First-principles data

crystal & symmetry & case & theory & remark & result \\
\hline
AuV₈(100) & I4/mmm, #139 & 4.4 Å film & DFT-r2SCAN & - & density of states within about 0.2 eV of the Fermi energy 1.115 states/eV per atom \\
Cd2SiGeP3As & P1 & - & DFT-PBEsol & - & heat of formation -0.1 eV per atom \\
Nb₃Si₅C₈ & P3m1, #156 & Sb substitutional on Si (site 5 of 5), 20% Sb & BEEF-vdW & - & density of states within about 0.4 eV of the Fermi energy 0.295 states/eV per atom \\
Mo2Se3Te & C2/m & sheet, 2 layers & HSE06+D3 & - & mean nearest-neighbour (NN) spacing 2.538 angstrom; vertical distance between the top and bottom atoms 10.24 angstrom; mean spacing of neighbouring layers 6.587 angstrom \\
Sn₆Ru₄Y & I4̄2m, #121 & - & DFT-HSE06 & - & density of states within about 0.4 eV of the Fermi energy 0.459 states/eV per atom \\
Cu₂YSb₂S₂O₄ & I4/mmm, #139 & - & r²SCAN+D3(BJ) & - & density of states within about 0.4 eV of the Fermi energy 0.285 states/eV per atom \\
Cu3SbS4 & Pmn21 & Li substituting for Cu (site 1 of 2), 1 in 12 & DFT-r2SCAN & - & a 7.583 angstrom; length of lattice vector b 6.559 angstrom; c 6.279 angstrom; ⟨d_NN⟩ (dopant site, 4-fold coordination) 2.415 angstrom; relative variation of the volume per atom 0.870 % \\
VMoTa₂S₈ & Pmm2, #25 & - & r²SCAN+D3(BJ) & - & a 3.263 angstrom; length of lattice vector b 12.19 angstrom; c 5.645 angstrom \\
Mg₅CaP₄(112̄0) & P3̄m1, #164 & 8.4 Å film & DFT-r2SCAN & - & surface energy per unit area 1.0 J/m2 \\
Ba4Nb2O9 & P63/m & Ta substituting for Nb, 1 in 4 & SevenNet-l3i5 (machine-learned potential) & - & substitution energy -1.1 eV \\
Zn₂Pt₃(101̄1) & R3̄m, #166 & 9.7 Å film & DFT-PBEsol & - & surface energy per unit area 1.9 J/m2 \\
Fe₄YSi₂(100) & P4₂/mnm, #136 & 10.5 Å film & DFT-PBEsol & - & mean nearest-neighbour (NN) spacing 2.358 angstrom; separation of the film's two opposite outermost atomic planes 10.12 angstrom; shortest interatomic distance 2.242 angstrom \\
ordered Ga₀.₂₅Al₀.₇₅Sb & I4̄2m, #121 & Sn substitutional on Sb, 1 in 20 & MS1 & doubtful: it includes the strain energy of another functional's geometry & substitution energy 1.2 eV \\
ordered Ga₀.₇₅Al₀.₂₅As₀.₁₂₅Sb₀.₈₇₅ & P3m1, #156 & neutral As antisite on the Al site (site 1 of 2), 48-atom cell & HSE12s & - & computed electronic gap between occupied and empty levels 0.000 eV \\
Sn₃ZrS₅Se₃ & P3m1, #156 & N substitutional on S (site 3 of 5), 1 in 15 & HSE06+D3(BJ) & - & computed largest energy gap near the Fermi level 1.334 eV; computed electronic gap between occupied and empty levels 0.000 eV \\
ZrP₂S₆ & P4₂/m, #84 & C substitutional on P, 1 in 8 & DFT-HSE06 & doubtful: it includes the strain energy of another functional's geometry & substitution energy 3.2 eV \\